Calculated properties

Within TASK on r²SCAN geometries, ZnSe (F-43m) with I replacing 1.56% of the Se atoms (3.4×10²⁰ cm⁻³) (regularly spaced neutral dopants, constrained to the pristine r2SCAN cell, no SO coupling) (remark: not checked against measurements) is found to have an EF − E_CBM of the pure host at equal electron concentration with a homogeneous compensating background charge of 0.770 eV. The Sc(Mg) defect in MgO (space group Fm3̄m) (overall spin moment 0 μB when the defect charge is +1, 1 μB when it is 0) was studied in HSE06 + one-dimensional multiphonon theory (remark: from an extrapolated curve; other routes probably dominate; such values missed their lab check badly, and real capture can be far faster), where its direct NMP electron capture cross section, 300 K, charge state +1 equals 4.4e-19 cm², its direct NMP electron capture cross section, 150 K, charge state +1 equals 3.5e-19 cm², its direct NMP electron capture cross section, 450 K, charge state +1 equals 8.9e-19 cm², its electron capture coefficient Cn at room temperature by direct multiphonon capture, initial charge state +1 equals 8.7e-12 cm³/s and its activation energy of the electron capture cross-section near 300 K, charge state +1 equals 0.04 eV. CH₃C(CH₂)CH₃* → CH₃C(CH₂)CH₂* + H* on Al/Cu-terminated θ-CuAl₂(101) was studied in harmonic transition-state theory on rev-vdW-DF2 (remark: this method missed its lab check on barriers), where its log10 kf(200 °C) in s⁻¹ equals 7.1, its log10 kf(300 °C) in s⁻¹ equals 8.0, its log10 kf(400 °C) in s⁻¹ equals 8.6 and its log10 of the reaction probability per gas-surface collision at 300 °C equals -4.0. Within ωB97M-V/SMD//B3LYP-D4, the intermediate in the aqueous cleavage of the Si-Si bond of SiH-Si at a corner of a ten-atom cage cut from silicon and capped with H, as on a (111) face (a cluster model of silicon) by water (helped by NH3) (3 further explicit waters, etchant at 1 mol/L, direct path with no adduct; at this point: with the bond broken and a new group on the center) is found to have a Si-Si Wiberg bond order (bond to the leaving group) of 0.37, a net atomic charge of the silicon centre from intrinsic atomic orbitals of 0.57 e, an IAO atomic charge on the departing Si atom of -0.16 e and a new-bond Si–O Wiberg index of 0.55. the reaction CH3OH* → CH3* + OH* on Mo(110) precovered with 1.1 PhMe per nm² (A = 1.75 nm²) was studied in r²SCAN+rVV10//rev-vdW-DF2 (remark: not checked against measurements), where its reaction energy relative to isolated adsorbed species, without coadsorbate interactions equals -2.20 eV. Sb on Ge's site next to a vacancy of Ge in diamond-cubic Ge (space group Fd-3m) (at the measured lattice, charge 0, spin 1/2, about Cs symmetry, nucleus: Ge with 3 Ge at 2.47 to 2.57 Å, 3.64 Å from the atom with the most spin, mean of 2 alike) was studied in HSE06 hybrid DFT (remark: the isotropic part lacks core polarization), where its ⁷³Ge Fermi contact hyperfine interaction equals -13.2 MHz and its ⁷³Ge anisotropic hf coupling A_aniso (A∥ = A_iso + 2A_aniso) equals -0.44 MHz. Within RPBE, L12 Al₃Sc Σ5 (310)[001] STGB containing Ru substituted for Al (number of solute atoms per unit GB area = 0.95 nm⁻²) (remark: not checked against measurements) is found to have an E_seg (best site, relative to the matching site in bulk Al₃Sc, negative if bound) of -1.41 eV. Within rev-vdW-DF2, the band of the symmetric Hf-O stretch of O bonded to two Hf (one mode per cell) at the reacting site after the step O-H* + O-HfCl3* → (O)2HfCl2* + HCl (earlier: HfCl4 binds at O-H and loses Cl as HCl) on a-HfO₂ (6.7 OH/nm²) (simulation cell of 1.2 nm²) (remark: one small patch, and a learned potential made the glass; the product may have lower forms) is found to have a mean bond length ⟨r⟩ of the stretching bonds of 1.969 angstrom. Within r²SCAN+rVV10//rev-vdW-DF2, the reaction SiF* → F* + Si* on Si-terminated ZrSi2(021) (axes c < a < b) (remark: not checked against measurements) is found to have a reaction energy relative to isolated adsorbed species, without coadsorbate interactions of 0.00 eV. a shorted capacitor of polar (Pca21) HfO2 (111) between Cr(111) electrodes (6 cation planes thick, bcc Cr strained to fit the film, abrupt single-domain model, polarization counted from cubic fluorite) was studied in r²SCAN+rVV10 (remark: not checked against measurements; the electrode is strained by up to 5.6%), where its fraction of the bulk out-of-plane polarization retained at the center of the film equals 118 %. the reaction CuI* + Zn* → ZnI* + Cu* on Cu(111) was studied in harmonic transition-state theory on rev-vdW-DF2 (remark: this method missed its lab check on barriers; an adsorbate has partly split; no saddle, and the path may rise further), where its common logarithm of the rate constant of the back reaction in s⁻¹ per site, at 300 °C and unit coverages equals 12.2. perovskite SrHfO₃ with Sr partly replaced by 1 La and 1 K in 8 formula units (lowest in energy of the configurations tested, no applied stress, space group Pm, referred to pseudocubic axes a ≤ b ≤ c) was studied in DFT-LDA (remark: the same calculation in r2SCAN+rVV10 missed its lab check), where its soft-mode frequency along the a axis equals 128 1/cm, its soft-mode wavenumber along b equals 202 1/cm, its wavenumber of the soft transverse optical phonon polarised along c equals 215 1/cm, its soft-mode fraction of the ionic dielectric tensor component ε_ion,aa equals 0.12, its fractional soft-mode contribution to ε_ion along b equals 0.08 and its soft-mode dielectric strength normalised to the sum over all polar phonons (E ∥ c) equals 0.11.